{"compound": "HfSiO4", "space_group": "I41/amd", "system": "Mn on Hf's site, charge 0, spin 3/2, about C2v symmetry, nucleus: Mn with 6 O at 1.91 to 2.11 Å, part of the defect and with the most spin", "method": "r2SCAN on HSE06 geometries", "remark": "transition-metal guests' couplings missed their lab check; the orbital term is left out, and may be large", "isotropic ⁵⁵Mn HFC a_iso [MHz]": -125, "A_aniso(⁵⁵Mn) (A∥ = A_iso + 2A_aniso) [MHz]": 5.23}
{"compound": "wurtzite gallium mononitride", "space_group": "P63mc, no. 186", "system": "lithium–manganese complex (LiGa–MnGa), charge 0, spin 1, about Cs symmetry, nucleus: Mn with 4 N at 1.71 to 1.84 Å, part of the defect and with the most spin", "method": "PBEsol on HSE06 geometries", "remark": "transition-metal guests' couplings missed their lab check; the orbital term is left out, and may be large", "isotropic ⁵⁵Mn HFC a_iso [MHz]": -84.2, "A_aniso(⁵⁵Mn) (A∥ = A_iso + 2A_aniso) [MHz]": -23.3}